DFT results

Crystal, Space group, System, Method, Remark, Result, expt.
Zr2BiSb, R3m, uniaxially strained by -1.5% along [0001], LDA, -, density of states within about 0.2 eV of the Fermi level 0.319 states/eV per atom; mean Fermi velocity 2.988 10⁵ m/s, -
IrGaGe, F-43m, -, LDA, -, bulk modulus 158 GPa, -
In3Se2SF3, R32, -, DSH+SOC, -, theoretical band gap 1.95 eV, -
full-Heusler Co2MnSn, -, -, r²SCAN+SOC, -, "density of states within about 0.2 eV of the Fermi level 0.436 states/eV per atom; largest spin moment on one atom 3.456 μB; largest orbital moment on one atom, in size 0.028 μB", "ordered moment = 3.6 μB (L2_1, for Mn)"
LiYAuIn, F-43m, at the lattice parameters of LiYAuAl, M06-SX, -, theoretical smallest direct gap 1.430 eV, -
In2Al2AsSb3, Pmm2, -, r²SCAN+D3(BJ)-ATM, -, hole mass (harmonic mean over directions) 0.134 m_e, -
BaAg2S2, I4/mmm, -, MS1, -, energy of formation -0.89 eV per atom, -
NaSrSb, F-43m, -, rMGGAC, -, mean electron mass 0.64 electron masses, -
cupric sulfate, I-4, -, PBEsol+SOC, -, "largest spin moment on one atom 0.619 μB; largest orbital moment on one atom, in size 0.122 μB", "CuSO4 (CuSO4 type, Pnma): ordered moment = 0.8 μB (for Cu, neutron diffraction)"
RuPd2NiGe2, P-4m2, -, HSE06, -, density of states within about 0.4 eV of the Fermi level 0.477 states/eV per atom, -
Al2PAsO8, Cmmm, -, HSE06, without LO-TO splitting, top optical phonon 912 cm⁻¹, -
SrMgRh2N2, P4/mmm, -, HSE12s, -, bulk modulus 112 GPa, -
YInSc2Te2, P4mm, "+1.6% (001) biaxial strain, out-of-plane dimension fixed", WC, -, density of states within about 0.2 eV of the Fermi level 0.998 states/eV per atom, -
NaGaSTe, P-3m1, -, r²SCAN+D3(BJ), -, volume 26.2 Å³ per atom, -
NaCaLaBr6, P3, -, SCAN0, -, theoretical smallest direct gap 6.088 eV, -
Mg3Zn3S2Te4, Cm, -, r²SCAN+D3(BJ)+SOC, -, theoretical band gap 1.77 eV, -
Cu2CdGeSeS3, P1, -, r2SCAN, -, density 4.903 g/cm³; mean distance to the nearest neighbour 2.322 Å; lattice constant a 5.461 Å; lattice constant b 5.483 Å; lattice constant c 6.703 Å; mean distance from Se to its 4 nearest neighbours 2.475 Å, -
BiSbAs2, R3m, "+1% [1-100] uniaxial strain, lateral dimensions fixed", r²SCAN+D3(BJ), -, mean distance to the nearest neighbour 2.746 Å; shortest distance from As to its first shell of neighbours 2.716 Å; longest distance from As to its first shell of neighbours 2.783 Å, -
MoSeTe, P-3m1, -, rVV10, -, density of states within about 0.2 eV of the Fermi level 0.491 states/eV per atom, -
VSn, Cmmm, -, WC, -, density of states within about 0.4 eV of the Fermi level 0.787 states/eV per atom, -
Cu2CrInO4, C2/m, -, PBEsol+SOC, not the ground state, "largest spin moment on one atom 2.804 μB; largest orbital moment on one atom, in size 0.032 μB", -
hexagonal Mn3Ge, P63/mmc, -, r2SCAN, -, lowest optical phonon at the zone centre (negative if imaginary) 115.3 cm⁻¹, -
InBSb2, C222, -, PBEsol, -, volume 21.8 Å³ per atom, -
TlHfS2Cl, P21/m, -, HSE06, -, lattice constant a 8.505 Å; lattice constant b 3.710 Å; lattice constant c 8.930 Å; density 5.878 g/cm³; mean distance to the nearest neighbour 2.627 Å; β of the conventional cell 104.6 °, -